First-principles data

* GaN(10-10) surface, film thickness 5.6 Å: revPBE ionization potential (IP) 5.48 eV [measured: GaN (P63mc): ionisation energy 7.5 eV (p-type; sum of electron affinity and band gap)]